ZnInGe (P4/nmm)
functional: PET-OMAD-S (machine-learned potential)
remark: without LO-TO splitting
top optical phonon: 162 cm-1